Calculated properties

orthorhombic Fe1 Mn1 Ni5 Pt1 (No. 47), vanadium atom occupying a Mn lattice site, site fraction 1/4
functional: GGA-PBEsol
average DOS within approximately ±0.4 eV of the Fermi level: 0.886 states/eV per atom
near-E_F spin polarization: -20.94 %
total spin magnetic moment of the cell: 33.31 Bohr magnetons
max. atomic spin moment m_s: 3.383 Bohr magnetons

La2Se3S (Imm2)
functional: r2SCAN+D4
remark: doubtful: it includes the strain energy of another functional's geometry
E_f: -2.0 eV per atom

monoclinic Mo1 N3 Y1(010) (No. 11), film 3.6 angstroms in thickness
functional: TASK
valence band maximum below the vacuum level: 4.2 eV

orthorhombic Bi2 Ga1 Hf2 Ta1 Zr3 (No. 38)
functional: HSE
remark: doubtful: it includes the strain energy of another functional's geometry
E_f: -0.4 eV per atom

tetragonal Cu1 Mg2 Sc3 (No. 123), Ag atom occupying a Mg lattice site, site fraction 1/8
functional: HSE
substitution energy E_sub: -0.3 eV

Ba3SrNb2O9 (P-3m1)
functional: DD-RSH-CAM
computed band gap E_g: 5.6 eV

trigonal Al1 B1 Ga2 P4 (No. 156), neutral P antisite on the Al site, simulation box of 32 atoms
functional: mBEEF
remark: doubtful
total spin magnetic moment of the cell: 0.223 Bohr magnetons
max. atomic spin moment m_s: 0.043 Bohr magnetons

monoclinic Ba1 Ca4 Te5(100) (No. 12), film 13.1 angstroms in thickness
functional: HSE
EA: 3.4 eV

monoclinic As1 At3 P2 Sr6 (No. 12)
functional: r²SCAN
E_f: -1.7 eV per atom

4Hc-TaSe2 (P63mc)
functional: vdW-DF-cx
average DOS within approximately ±0.4 eV of the Fermi level: 0.673 states/eV per atom

trigonal Ba1 Co1 O2(10-10) (No. 152), film 16.4 angstroms in thickness
functional: HSE
total magnetic moment per atom: 0.8 μ_B/atom

Cu2C3S3 (P-1)
functional: r²SCAN
remark: doubtful: the average over energy may be far from the value at the Fermi level itself, and can even change the other way
average DOS within approximately ±0.4 eV of the Fermi level: 0.199 states/eV per atom

tetragonal Cu1 La1 Ni1 Si2(100) (No. 119), film 8.2 angstroms in thickness
functional: r2SCAN+SOC
computed band gap E_g: 0.0 eV

monoclinic Mn1 O6 Sr2 W1 (No. 14)
functional: PBEsol+DMFT
remark: not the ground state
largest paramagnetic-state d-shell local moment at long times: 4.783 Bohr magnetons
max. d-shell μ_inst: 4.805 Bohr magnetons

orthorhombic indium orthovanadate (InVO4) (No. 63)
functional: B3LYP
computed max. energy gap near E_F: 4.958 eV
computed gap between the highest occupied and lowest unoccupied levels: 4.958 eV

monoclinic Hf1 Se2 Ta1 Te2 (No. 8)
functional: r²SCAN
average DOS within approximately ±0.2 eV of the Fermi level: 0.434 states/eV per atom